Simulation summary

## hexagonal molybdenum tetraboride (MoB4) (space group P63/mmc)
DFT-LDA results
volume: 8.0 Å³/atom

## orthorhombic Nb3 W5 (space group Cmmm)
GGA-PBEsol results
volume: 16.3 Å³/atom